With rev-vdW-DF2, we obtain for a sheet of WReS4 [C2/m] (2 layers) a work function of 4.53 eV.

With LDA, we obtain for TiSi(100) surface [Cmmm, orthorhombic] (7.2 Å thick) a work function of 4.11 eV.

Calculations on MoGeSi(110) surface [I4mm, tetragonal] (4.6 Å thick) with WC yield a work function of 4.30 eV.

With LDA, we obtain for TiCrC₂(112̄0) surface [R3̄m, rhombohedral] (8.8 Å thick) (remark: doubtful) a work function of 4.50 eV.

Calculations on the (110) surface of Co2Al5 [C2/m] (10.4 Å film) with LDA yield a work function of 4.59 eV.

Calculations on Ir₃Rh(100) surface [I4/mmm, tetragonal] (7.6 Å thick) with PBEsol yield a work function of 5.58 eV.

Calculations on θ-TaN(112̄0) surface (7.3 Å thick) with PBEsol yield a work function of 4.49 eV. In experiments on TaN (phase not stated), the work function is 4.3 eV (film, approximate, gate metal).

Calculations on Co₂CuAl(001) surface [C2/c, monoclinic] (8.3 Å thick) with optB86b-vdW yield a work function of 4.88 eV.

With AM05, we obtain for Y₂AlSnGe₂(100) surface [C2/m, monoclinic] (10.4 Å thick) a work function of 2.65 eV.

Calculations on SrIn₂(101̄0) surface [P6₃/mmc, hexagonal] (8.7 Å thick) with RPBE+D3 yield a work function of 4.08 eV.

With PBE, we obtain for Ni₃Sn₂Sb₂(001) surface [C2/m, monoclinic] (10.2 Å thick) a work function of 4.42 eV.

Calculations on the (11-20) surface of Zr2CS MAX phase [P63/mmc] (5.1 Å film) with PBE yield a work function of 3.44 eV.